According to rev-vdW-DF2, rhombohedral C<sub>5</sub>N<sub>4</sub> [R3c] has a median optical transition energy of 7.928 eV.
At the MS-B86bl level, perovskite CdCsF₃ shows a median optical transition energy of 13.48 eV.
At the TASK level, filled β-cristobalite-type CsTaN2 [Fd-3m] shows a median optical transition energy of 6.564 eV.
According to TASK, orthorhombic SrTaNO<sub>2</sub> [Pmc2<sub>1</sub>] (+2% uniaxial deformation along [010], cell otherwise fixed) has a median optical transition energy of 7.609 eV.
At the r2SCAN level, rhombohedral CaBi<sub>2</sub>GeO<sub>6</sub> [R3] shows a median optical transition energy of 6.533 eV.
At the Hartree-Fock level, orthorhombic Sb<sub>2</sub>SO<sub>6</sub> [Ccce] (at the lattice parameters of Sb<sub>2</sub>SeO<sub>6</sub>) shows a median optical transition energy of 14.45 eV.
At the rev-vdW-DF2 level, Hf2PtS6 [R-3] (at 2 GPa) shows a median optical transition energy of 3.044 eV.
According to HSE06+BSE, orthorhombic PdGeS [Pca2<sub>1</sub>] has a median optical transition energy of 2.463 eV.
According to mBJ, cubic Ti<sub>4</sub>Co<sub>3</sub>IrP<sub>4</sub> [P-43m] has a median optical transition energy of 3.470 eV.
At the LDA level, beta-SnS [Cmcm] (uniaxially strained by +0.8% along [010]) shows a median optical transition energy of 2.423 eV.
According to MGGAC, tetragonal SrCuSF [P4/nmm] (uniaxially strained by -3.6% along [001]) has a median optical transition energy of 7.329 eV.
At the TASK level, SrSbAsO6 [P312] shows a median optical transition energy of 12.00 eV.